| crystal | symmetry | method | permittivity at 633 nm (ε1) | permittivity at 633 nm (ε2) |
|---|---|---|---|---|
| ScNi3CuB | P6/mmm | r2SCAN | -9.5 | 17 |
| YCu4In | F-43m | r2SCAN | -19 | 40 |
| MoMnGe | I4/mmm | r2SCAN | 4.8 | 17 |
| Ag6Zn6Ga | P6/mmm | r2SCAN | -23 | 21 |
| MgRh2Ir | Cmmm | r2SCAN | -22 | 23 |
| HfRhCuZn | I-4m2 | r2SCAN | 3.6 | 25 |
| CuSn2 | I4/mcm | r2SCAN | -33 | 32 |
| YMg9Cu3 | C2/m | r2SCAN | -14 | 19 |